[r2SCAN meta-GGA] monoclinic Ga3AgMg6 (P21/m, No. 11): worst-axis resistivity scaling figure of merit ρ_0 × λ = 21.3 ×10⁻¹⁶ Ω m²
[r2SCAN meta-GGA] Y2ScZnO (P4/mmm): worst-axis resistivity scaling figure of merit ρ_0 × λ = 21.9 ×10⁻¹⁶ Ω m²
[r2SCAN meta-GGA] orthorhombic ZnAgCu2 (Pmmn, No. 59): worst-axis resistivity scaling figure of merit ρ_0 × λ = 9.84 ×10⁻¹⁶ Ω m²
[r2SCAN meta-GGA] trigonal Ni4Ca2GeSi (P-3m1, No. 164): worst-axis resistivity scaling figure of merit ρ_0 × λ = 37.0 ×10⁻¹⁶ Ω m²
[r2SCAN meta-GGA] Ta3VMo (C2/m): worst-axis resistivity scaling figure of merit ρ_0 × λ = 16.1 ×10⁻¹⁶ Ω m²
[r2SCAN meta-GGA] monoclinic Zn4Ca5 (C2/m, No. 12): worst-axis resistivity scaling figure of merit ρ_0 × λ = 37.2 ×10⁻¹⁶ Ω m²
[r2SCAN meta-GGA] monoclinic SnAg2Ca2 (C2/c, No. 15): worst-axis resistivity scaling figure of merit ρ_0 × λ = 58.4 ×10⁻¹⁶ Ω m²
[r2SCAN meta-GGA] tetragonal Fe4MnTi3 (P4/mmm, No. 123): worst-axis resistivity scaling figure of merit ρ_0 × λ = 19.4 ×10⁻¹⁶ Ω m², spin polarisation of the current = 10 %
[r2SCAN meta-GGA] tetragonal PdIrBa2Ge (P4/nmm, No. 129): worst-axis resistivity scaling figure of merit ρ_0 × λ = 119 ×10⁻¹⁶ Ω m²
[r2SCAN meta-GGA] hexagonal FeAs (P63/mmc, No. 194): worst-axis resistivity scaling figure of merit ρ_0 × λ = 29.5 ×10⁻¹⁶ Ω m²
[r2SCAN meta-GGA] monoclinic V6CS2 (C2/m, No. 12): worst-axis resistivity scaling figure of merit ρ_0 × λ = 18.6 ×10⁻¹⁶ Ω m²
[r2SCAN meta-GGA] Ag12TeO7 (R-3): worst-axis resistivity scaling figure of merit ρ_0 × λ = 39.1 ×10⁻¹⁶ Ω m²
[r2SCAN meta-GGA] PdPt2Zn4 (I4/mmm): worst-axis resistivity scaling figure of merit ρ_0 × λ = 32.1 ×10⁻¹⁶ Ω m²
[r2SCAN meta-GGA] IrCuAu (P4/nmm): worst-axis resistivity scaling figure of merit ρ_0 × λ = 22.6 ×10⁻¹⁶ Ω m²
[r2SCAN meta-GGA] orthorhombic AgSc2Y (Immm, No. 71): worst-axis resistivity scaling figure of merit ρ_0 × λ = 19.9 ×10⁻¹⁶ Ω m²
[r2SCAN meta-GGA] orthorhombic InRh5Zr2 (Pbam, No. 55): worst-axis resistivity scaling figure of merit ρ_0 × λ = 25.3 ×10⁻¹⁶ Ω m²
[r2SCAN+rVV10] BaZr2Se4 (Cmcm): worst-axis resistivity scaling figure of merit ρ_0 × λ = 117 ×10⁻¹⁶ Ω m²
[r2SCAN+rVV10] orthorhombic Bi3SnLa (Pbcm, No. 57): worst-axis resistivity scaling figure of merit ρ_0 × λ = 115 ×10⁻¹⁶ Ω m²
[r2SCAN meta-GGA] Ti2CuAl3 (R-3m): worst-axis resistivity scaling figure of merit ρ_0 × λ = 19.5 ×10⁻¹⁶ Ω m², spin polarisation of the current = -41 %
[r2SCAN meta-GGA] Ca2Ga (Pnma): worst-axis resistivity scaling figure of merit ρ_0 × λ = 60.3 ×10⁻¹⁶ Ω m²
[r2SCAN meta-GGA] monoclinic Cu2Pt8Cr (C2/m, No. 12): worst-axis resistivity scaling figure of merit ρ_0 × λ = 20.6 ×10⁻¹⁶ Ω m²
[r2SCAN meta-GGA] monoclinic CuMgCa (P21/c, No. 14): worst-axis resistivity scaling figure of merit ρ_0 × λ = 20.6 ×10⁻¹⁶ Ω m²
[r2SCAN meta-GGA] YRuAl4 (Pmma): worst-axis resistivity scaling figure of merit ρ_0 × λ = 27.6 ×10⁻¹⁶ Ω m²
[r2SCAN meta-GGA] hexagonal InNiTm (P-62m, No. 189): worst-axis resistivity scaling figure of merit ρ_0 × λ = 20.3 ×10⁻¹⁶ Ω m²
[r2SCAN meta-GGA] monoclinic Al3Ta4Hf2C3 (C2/c, No. 15): worst-axis resistivity scaling figure of merit ρ_0 × λ = 38.3 ×10⁻¹⁶ Ω m²
[r2SCAN meta-GGA] tetragonal In2Cu5Mg (P4/mmm, No. 123): worst-axis resistivity scaling figure of merit ρ_0 × λ = 10.8 ×10⁻¹⁶ Ω m²
[r2SCAN meta-GGA] Ce4ON3 (Cmmm): worst-axis resistivity scaling figure of merit ρ_0 × λ = 22.3 ×10⁻¹⁶ Ω m²
[r2SCAN meta-GGA] monoclinic Co4Er5Si14 (P21/c, No. 14): worst-axis resistivity scaling figure of merit ρ_0 × λ = 126 ×10⁻¹⁶ Ω m², spin polarisation of the current = 20 %
[r2SCAN+rVV10] monoclinic Bi4In2CaBa2 (C2/m, No. 12): worst-axis resistivity scaling figure of merit ρ_0 × λ = 339 ×10⁻¹⁶ Ω m²
[r2SCAN meta-GGA] hexagonal SnNi6Mg (P-6m2, No. 187): worst-axis resistivity scaling figure of merit ρ_0 × λ = 28.0 ×10⁻¹⁶ Ω m²
[r2SCAN+rVV10] rhombohedral Zr2PSe2 (R-3m, No. 166): worst-axis resistivity scaling figure of merit ρ_0 × λ = 127 ×10⁻¹⁶ Ω m²
[r2SCAN meta-GGA] Ba8Rh3Au2 (C2/m): worst-axis resistivity scaling figure of merit ρ_0 × λ = 55.6 ×10⁻¹⁶ Ω m², spin polarisation of the current = 5 %